When CsIF4 [I4/mcm] is calculated with r²SCAN shifted to the HSE06 gap, the refractive index at long wavelengths is 1.57, the electronic permittivity is 2.47, the refractive index at 589 nm is 1.59, the birefringence at long wavelengths is 0.107, the birefringence at 589 nm is 0.114 and the Abbe number is 38. When AgPSe3F6 [C2/m] is calculated with r²SCAN+rVV10 shifted to the HSE06 gap, the refractive index at long wavelengths is 2.01, the electronic permittivity is 4.05, the refractive index at 589 nm is 2.10, the birefringence at long wavelengths is 0.194, the birefringence at 589 nm is 0.220 and the Abbe number is 14. We ran r²SCAN+U shifted to the HSE06 gap on UNpCl6 [R-3] and found that its refractive index at long wavelengths is 1.81, its electronic permittivity is 3.27, its refractive index at 589 nm is 1.87, its birefringence at long wavelengths is 0.043, its birefringence at 589 nm is 0.063 and its onset of direct absorption at 1 per μm is 2.75 eV. We ran r²SCAN+U shifted to the HSE06 gap on Ac2MnSnO6 [C2/m] and found that its refractive index at long wavelengths is 2.05, its electronic permittivity is 4.20, its refractive index at 589 nm is 2.09, its birefringence at long wavelengths is 0.034, its birefringence at 589 nm is 0.037 and its Abbe number is 34. When Rb2LiCrBr6 [P-3m1] is calculated with r²SCAN+U+rVV10 shifted to the HSE06 gap, the refractive index at long wavelengths is 1.87, the electronic permittivity is 3.51, the refractive index at 589 nm is 1.94, the birefringence at long wavelengths is 0.007, the birefringence at 589 nm is 0.013 and the Abbe number is 15. When CsTl2SF [P21/m] is calculated with r²SCAN+rVV10 shifted to the HSE06 gap, the refractive index at long wavelengths is 2.45, the electronic permittivity is 6.00, the refractive index at 589 nm is 2.87, the birefringence at long wavelengths is 0.384, the birefringence at 589 nm is 0.815 and the onset of direct absorption at 1 per μm is 1.97 eV. When ReHCl6 [P-1] is calculated with r²SCAN+rVV10 shifted to the HSE06 gap, the refractive index at long wavelengths is 2.36, the electronic permittivity is 5.57, the refractive index at 589 nm is 2.50, the birefringence at long wavelengths is 0.519, the birefringence at 589 nm is 0.969 and the onset of direct absorption at 1 per μm is 1.36 eV. When CsGaH4 [P42/nmc] is calculated with r²SCAN shifted to the HSE06 gap, the refractive index at long wavelengths is 1.60, the electronic permittivity is 2.56, the refractive index at 589 nm is 1.63, the birefringence at long wavelengths is 0.001, the birefringence at 589 nm is 0.001 and the Abbe number is 33. We ran r²SCAN+rVV10 shifted to the HSE06 gap on C8H12N8O5 [P-1] and found that its refractive index at long wavelengths is 1.76, its electronic permittivity is 3.09, its refractive index at 589 nm is 1.80, its birefringence at long wavelengths is 0.461, its birefringence at 589 nm is 0.512 and its Abbe number is 24. When V4O3F9 [P1] is calculated with r²SCAN+U shifted to the HSE06 gap, the refractive index at long wavelengths is 1.90, the electronic permittivity is 3.63, the refractive index at 589 nm is 2.04, the birefringence at long wavelengths is 0.499, the birefringence at 589 nm is 0.676 and the Abbe number is 6.5. When Cu2Ga2Te3S [C2] is calculated with r²SCAN+rVV10 shifted to the HSE06 gap, the refractive index at long wavelengths is 3.07, the electronic permittivity is 9.44, the refractive index at 589 nm is 3.68, the birefringence at long wavelengths is 0.044, the birefringence at 589 nm is 0.175 and the onset of direct absorption at 1 per μm is 1.59 eV. We ran r²SCAN+rVV10 shifted to the HSE06 gap on C12H14N2O2 [P-1] and found that its refractive index at long wavelengths is 1.87, its electronic permittivity is 3.50, its refractive index at 589 nm is 1.98, its birefringence at long wavelengths is 0.610, its birefringence at 589 nm is 0.810 and its onset of direct absorption at 1 per μm is 2.92 eV. We ran r²SCAN+U shifted to the HSE06 gap on NiCoFeF6 [P4_2nm] and found that its refractive index at long wavelengths is 1.55, its electronic permittivity is 2.41, its refractive index at 589 nm is 1.57, its birefringence at long wavelengths is 0.018, its birefringence at 589 nm is 0.019 and its Abbe number is 58. When PbHfF6 [Cmme] is calculated with r²SCAN shifted to the HSE06 gap with spin–orbit coupling, the refractive index at long wavelengths is 1.69, the electronic permittivity is 2.86, the refractive index at 589 nm is 1.71, the birefringence at long wavelengths is 0.013, the birefringence at 589 nm is 0.013 and the Abbe number is 49. When Cs2RbMgH5 [Immm] is calculated with r²SCAN shifted to the HSE06 gap, the refractive index at long wavelengths is 1.78, the electronic permittivity is 3.16, the refractive index at 589 nm is 1.83, the birefringence at long wavelengths is 0.046, the birefringence at 589 nm is 0.053 and the Abbe number is 18. When Sr2ZnSbAs [P2_1/m] is calculated with r²SCAN+rVV10 shifted to the HSE06 gap, the refractive index at long wavelengths is 3.04, the electronic permittivity is 9.26, the refractive index at 589 nm is 4.04, the birefringence at long wavelengths is 0.491, the birefringence at 589 nm is 0.923 and the onset of direct absorption at 1 per μm is 1.59 eV. When TlCuPSe3 [P2_1/c] is calculated with r²SCAN shifted to the HSE06 gap, the refractive index at long wavelengths is 2.79, the electronic permittivity is 7.77, the refractive index at 589 nm is 3.13, the birefringence at long wavelengths is 0.155, the birefringence at 589 nm is 0.190 and the onset of direct absorption at 1 per μm is 2.59 eV. We ran r²SCAN shifted to the HSE06 gap on Na3Sc2SbSe6 [C2/m] and found that its refractive index at long wavelengths is 2.71, its electronic permittivity is 7.35, its refractive index at 589 nm is 3.05, its birefringence at long wavelengths is 0.305, its birefringence at 589 nm is 0.506 and its onset of direct absorption at 1 per μm is 2.73 eV. We ran r²SCAN shifted to the HSE06 gap with spin–orbit coupling on MgTe [Fm-3m] and found that its refractive index at long wavelengths is 2.75, its electronic permittivity is 7.59, its refractive index at 589 nm is 3.01, its onset of direct absorption at 1 per μm is 2.89 eV, its calculated onset above band gap is 2.09 eV and its onset of direct absorption at 10 per μm is 3.28 eV. We ran r²SCAN+rVV10 shifted to the HSE06 gap on BaS [Pm-3m] and found that its refractive index at long wavelengths is 2.34, its electronic permittivity is 5.45, its refractive index at 589 nm is 2.49, its onset of direct absorption at 1 per μm is 2.52 eV, its calculated onset above band gap is 0.08 eV and its onset of direct absorption at 10 per μm is 3.71 eV. When BaS (B1, rock salt, Fm-3m) is measured, the refractive index is 2.155 (at 589 nm). When BaS (rock-salt, Fm-3m) is measured, the electronic permittivity is 4.5. When CuMnAu2O6 [C2/c] is calculated with r²SCAN+U shifted to the HSE06 gap, the refractive index at long wavelengths is 3.46, the electronic permittivity is 11.9, the refractive index at 589 nm is 3.05, the birefringence at long wavelengths is 0.453, the birefringence at 589 nm is 1.136 and the onset of direct absorption at 1 per μm is 1.12 eV. When BiZrNbO6 [P-31c] is calculated with r²SCAN shifted to the HSE06 gap, the refractive index at long wavelengths is 2.29, the electronic permittivity is 5.25, the refractive index at 589 nm is 2.38, the birefringence at long wavelengths is 0.077, the birefringence at 589 nm is 0.074 and the Abbe number is 18. When Ba2Pd(OH)6 [P2_1/c] is calculated with r²SCAN shifted to the HSE06 gap, the refractive index at long wavelengths is 1.79, the electronic permittivity is 3.19, the refractive index at 589 nm is 1.81, the birefringence at long wavelengths is 0.049, the birefringence at 589 nm is 0.055 and the Abbe number is 41. We ran r²SCAN+rVV10 shifted to the HSE06 gap on C24H30CdN4O10S2 [C2] and found that its refractive index at long wavelengths is 1.70, its electronic permittivity is 2.89, its refractive index at 589 nm is 1.73, its birefringence at long wavelengths is 0.166, its birefringence at 589 nm is 0.188 and its Abbe number is 32. When Bi3GaO6 [P2_1/c] is calculated with r²SCAN shifted to the HSE06 gap, the refractive index at long wavelengths is 2.51, the electronic permittivity is 6.32, the refractive index at 589 nm is 2.66, the birefringence at long wavelengths is 0.027, the birefringence at 589 nm is 0.033 and the Abbe number is 13. When CuScOTe [P4/nmm] is calculated with r²SCAN shifted to the HSE06 gap, the refractive index at long wavelengths is 3.07, the electronic permittivity is 9.45, the refractive index at 589 nm is 3.64, the birefringence at long wavelengths is 0.006, the birefringence at 589 nm is 0.153 and the onset of direct absorption at 1 per μm is 2.11 eV. When MgAl2S4 [R-3m] is calculated with r²SCAN+rVV10 shifted to the HSE06 gap, the refractive index at long wavelengths is 2.17, the electronic permittivity is 4.73, the refractive index at 589 nm is 2.25, the birefringence at long wavelengths is 0.054, the birefringence at 589 nm is 0.066 and the Abbe number is 23. When Rb2CdPb [Cmcm] is calculated with r²SCAN shifted to the HSE06 gap with spin–orbit coupling, the refractive index at long wavelengths is 3.52, the electronic permittivity is 12.4, the refractive index at 589 nm is 3.09, the birefringence at long wavelengths is 0.752, the birefringence at 589 nm is 1.470 and the onset of direct absorption at 1 per μm is 0.72 eV. When C10H4Cl4N2O2 [C2/c] is calculated with r²SCAN+rVV10 shifted to the HSE06 gap, the refractive index at long wavelengths is 1.86, the electronic permittivity is 3.44, the refractive index at 589 nm is 1.93, the birefringence at long wavelengths is 0.251, the birefringence at 589 nm is 0.302 and the Abbe number is 14. When RhSeCl [P3m1] is calculated with r²SCAN+rVV10 shifted to the HSE06 gap, the refractive index at long wavelengths is 2.93, the electronic permittivity is 8.61, the refractive index at 589 nm is 3.37, the birefringence at long wavelengths is 0.494, the birefringence at 589 nm is 0.612 and the onset of direct absorption at 1 per μm is 2.50 eV. We ran r²SCAN shifted to the HSE06 gap on SrCrHO2 [P4/mmm] and found that its refractive index at long wavelengths is 2.21, its electronic permittivity is 4.88, its refractive index at 589 nm is 2.32, its birefringence at long wavelengths is 0.215, its birefringence at 589 nm is 0.337 and its onset of direct absorption at 1 per μm is 3.33 eV. We ran r²SCAN+rVV10 shifted to the HSE06 gap on Al5Sb3Se3 [Pmm2] and found that its refractive index at long wavelengths is 2.74, its electronic permittivity is 7.53, its refractive index at 589 nm is 3.05, its birefringence at long wavelengths is 0.023, its birefringence at 589 nm is 0.064 and its onset of direct absorption at 1 per μm is 2.26 eV.